ordered Ge0.5Si0.5O2 (Cmmm), Ag-for-Si substitution (Ag_Si), 1 in 4 by DFT-PBE (remark: doubtful: the moment doesn't fit the electron count, so bands are partly filled on this k-mesh) → total spin magnetic moment of the cell 0.500 μ_B, largest local spin magnetic moment μ_spin 0.176 μ_B
ZnHg2MgS4 (Pmm2), As-for-S substitution (As_S) (next to 4 Hg), 25% As by DFT-PBE (remark: doubtful) → total spin magnetic moment of the cell 0.428 μ_B, largest local spin magnetic moment μ_spin 0.137 μ_B
ordered Mg0.5Zn0.5O (P3m1), Cu-for-Zn substitution (Cu_Zn) (site 2 of 2), 1 in 8 by DFT-r2SCAN → total spin magnetic moment of the cell 1 μ_B, largest local spin magnetic moment μ_spin 0.619 μ_B
YGe2NbO8 (I-4), In-for-Ge substitution (In_Ge) (site 1 of 2), 1 in 4 by DFT-PBE (remark: doubtful) → total spin magnetic moment of the cell 0.000 μ_B, largest local spin magnetic moment μ_spin 0.000 μ_B